Computed values

Calculations on P42/nmc Hf$_{0.5}$Zr$_{0.5}$O$_2$ containing 3.12 cation% Al, 3.12 cation% Gd and compensating vacancies on 1.56% of O sites (no applied stress, one SQS realization with cell contents Hf$_{15}$Zr$_{15}$AlGdO$_{63}$) with PBEsol (remark: not checked against measurements) yield a shortest lattice parameter of the pseudocubic cell of 5.068 Å, a second-longest pseudocubic lattice parameter of 5.070 Å and a long-axis lattice parameter of the pseudocubic cell of 5.171 Å.
Calculations on antipolar orthorhombic (Pbca) ZrO2 with Ga on 6.25% of the cation sites and compensating vacancies on 1.56% of the O sites (clamped to the polar phase's (001) plane at -1% biaxial strain, in its own lowest orientation, one quasi-random Zr30Ga2O63 cell) with r²SCAN+rVV10 (remark: not checked against measurements) yield a shortest lattice parameter of the pseudocubic cell of 5.000 Å, a second-longest pseudocubic lattice parameter of 5.103 Å and a long-axis lattice parameter of the pseudocubic cell of 5.208 Å.